Computed values

Calculations on GeRu2O6 [P21/c] with r²SCAN yield a largest atomic moment of 0.90 μB, a magnetisation of 0.00 T and a size of the spin polarisation at Fermi level of 0.00 %.
Calculations on FeRuPt2 [I4/mmm] with r²SCAN yield a largest atomic moment of 3.37 μB, a magnetisation of 0.86 T, a size of the spin polarisation at Fermi level of 24 % and a lead of parallel spins over the best other order of 14.2 meV per magnetic atom.
Calculations on Nb12Mn3Fe [Fm-3] with GGA-PBEsol yield a largest atomic moment of 1.13 μB, a magnetisation of 0.00 T and a size of the spin polarisation at Fermi level of 2 %.
Calculations on Co2NiCu5 [R-3m] with r²SCAN (remark: the magnetic order is undecided) yield a largest atomic moment of 1.97 μB and a lead of parallel spins over the best other order of 0.0 meV per magnetic atom.
With HSE06, we obtain for ordered Cr2Se0.5S2.5 [C2] a largest atomic moment of 2.87 μB, a magnetisation of 0.80 T and a lead of parallel spins over the best other order of 27 meV per magnetic atom.
With r2SCAN+rVV10, we obtain for FeHfNS2 [P-3m1] a largest atomic moment of 3.37 μB, a magnetisation of 0.00 T and a lead of parallel spins over the best other order of -386 meV per magnetic atom.
With r²SCAN, we obtain for TiCrSn4 [P6222] a largest atomic moment of 3.22 μB, a magnetisation of 0.00 T, a size of the spin polarisation at Fermi level of 0.00 % and a lead of parallel spins over the best other order of -31.4 meV per magnetic atom.
With r²SCAN, we obtain for Ca4Y2Mn3Al9 [P-3m1] (remark: the magnetic order is undecided) a largest atomic moment of 3.80 μB, a magnetisation of 0.11 T, a size of the spin polarisation at Fermi level of 37 % and a lead of parallel spins over the best other order of -13 meV per magnetic atom.
With r2SCAN+rVV10, we obtain for CoC [P-3m1] (remark: the magnetic order is undecided) a largest atomic moment of 1.96 μB, a magnetisation of 1.14 T, a size of the spin polarisation at Fermi level of 54 % and a lead of parallel spins over the best other order of 0.0 meV per magnetic atom.
With r2SCAN+U, we obtain for Ni2NbO5 [Pbca] a largest atomic moment of 1.66 μB, a magnetisation of 0.00 T and a lead of parallel spins over the best other order of -21 meV per magnetic atom.
With r2SCAN+U, we obtain for NiCoScF7 [P21/c] a largest atomic moment of 2.64 μB, a magnetisation of 0.00 T and a lead of parallel spins over the best other order of -14 meV per magnetic atom.
Calculations on Ti2V3P5 [Cmcm] with r2SCAN+rVV10 yield a largest atomic moment of 1.23 μB.